| crystal | case | method | result |
|---|---|---|---|
| gas-phase protolysis TaH3Cp2 + HI → TaH3CpI + CpH | - | ωB97X-D3(BJ) | Ta-I distance (new bond in the first product) 2.63 Å; Ta-I Mayer bond order (new bond in the first product) 1.11; Hirshfeld charge on the Ta in the first product 0.32 e; H-C distance (new bond in the second product) 1.11 Å; H-C Mayer bond order (new bond in the second product) 0.92 |
| the transition state of the gas-phase ligand exchange TaI5 + SiH(CH3)3 → TaHI4 + SiI(CH3)3 | singlet path | ωB97X-D3(BJ) | Ta-I distance (breaking bond) 2.85 Å; Ta-I Mayer bond order (breaking bond) 0.68; Si-H distance (breaking bond) 1.90 Å; Si-H Mayer bond order (breaking bond) 0.22; Ta-H distance (forming bond) 1.78 Å; Ta-H Mayer bond order (forming bond) 0.64 |